DFT results

Hg4MgSTe4 (I-4m2) (at 1.5 GPa) was studied in r²SCAN (remark: without LO-TO splitting), where its highest optical phonon frequency at Γ equals 280 1/cm.

Ca2C4N4SeS3 (P1) was studied in MACE-MPA-0+D3(BJ) (machine-learned potential), where its mean atomic volume equals 17.8 A^3/atom.

In4CdMgO8 (F-43m) was studied in PET-MAD-S 1.6 (machine-learned potential), where its mean atomic volume equals 13.3 A^3/atom.

LuH2Br (R-3m) was studied in MACE-MPA-0+D3(BJ) (machine-learned potential), where its isotropic shear modulus μ (Hill approximation) equals 29.06 GPa, its E_Hill equals 70.94 GPa, its c11 equals 138.0 GPa, its c12 equals 31.43 GPa, its c13 equals -0.58 GPa and its c33 equals 73.52 GPa.

Within GGA-PBEsol, AlPtSr2 (R3m) (-2% uniaxial strain along [11-20]) is found to have a theoretical band gap of 0.00 eV.

InTlNa2F6 (R3) was studied in CAM-B3LYP, where its theoretical band gap equals 8.12 eV.

Zr2YN3 (P-3m1) was studied in PET-OMat-S (machine-learned potential), where its ΔEf equals -1.83 eV atom⁻¹.

Rh5Ta (P-62m) was studied in r²SCAN, where its intrinsic resistivity at 300 K equals 31.9 μΩ cm.